Computed values

At the LAK on r²SCAN geometries level, an O atom (bonded to 1 In and 2 Ga at 1.83 to 2.20 Å) in amorphous InGaZnO4 (sample 3, generated by quenching, no defect introduced) (remark: such values missed their lab check; a learned potential made the glass) shows a quadrupole coupling C_Q of ¹⁷O of 4.62 MHz.